Computed values

| formula | space group | functional | result | experiment |
|---|---|---|---|---|
| Bi<sub>2</sub>Zr<sub>5</sub>O<sub>13</sub> | P-1 | HSE06 | calculated E<sub>g</sub> (direct) 4.42 eV | - |
| Ca<sub>3</sub>Mo<sub>2</sub>O<sub>9</sub> | Pnma | HSE06 | calculated E<sub>g</sub> (direct) 4.09 eV; calculated fundamental gap including spin–orbit effects 4.09 eV | - |
| TlAgW<sub>2</sub>O<sub>8</sub> | P2/c | HSE06 | calculated E<sub>g</sub> (direct) 3.06 eV; density 8.50 g/cm^3 | - |
| Rb<sub>2</sub>CuNbTe<sub>4</sub> | C2 | HSE06 | calculated E<sub>g</sub> (direct) 1.73 eV; calculated fundamental gap including spin–orbit effects 1.39 eV | - |
| orthorhombic YF<sub>3</sub> | - | HSE06 | calculated E<sub>g</sub> (direct) 10.26 eV; calculated fundamental gap including spin–orbit effects 10.25 eV | - |
| In2Al2TeS5 | P31 | HSE06 | calculated E<sub>g</sub> (direct) 2.78 eV; calculated fundamental gap including spin–orbit effects 2.65 eV; density 3.69 g/cm^3; formation energy with respect to competing phases 44 meV atom⁻¹ | - |
| ordered Cd<sub>0.5</sub>Zn<sub>0.5</sub>SnO<sub>3</sub> | Ibca | HSE06 | calculated E<sub>g</sub> (direct) 2.19 eV; calculated fundamental gap including spin–orbit effects 2.19 eV | - |
| Ge<sub>5</sub>As<sub>2</sub>Te<sub>8</sub> | P-3m1 | HSE06 | calculated E<sub>g</sub> (direct) 0.36 eV; calculated fundamental gap including spin–orbit effects 0.12 eV | - |
| OsSbS | P2<sub>1</sub>/c | HSE06 | calculated E<sub>g</sub> (direct) 2.05 eV; calculated fundamental gap including spin–orbit effects 1.82 eV | band gap = 1.2 eV (thermal gap, from data above 700 K, resistivity vs temperature) |
| tetragonal As<sub>2</sub>O<sub>5</sub> | - | HSE06 | calculated E<sub>g</sub> (direct) 3.79 eV | - |
| MgTiO<sub>3</sub> | P2<sub>1</sub>/c | HSE06 | calculated E<sub>g</sub> (direct) 4.54 eV | MgTiO3 (geikielite, R-3): band gap = 3.7 eV |
| KCdP | P6<sub>3</sub>/mmc | HSE06 | calculated E<sub>g</sub> (direct) 1.03 eV | - |